{"compound": "Sc4PAsBiSb", "space_group": "P2/m", "method": "r2SCAN+SOC", "enthalpy of formation [eV/atom]": -1.3}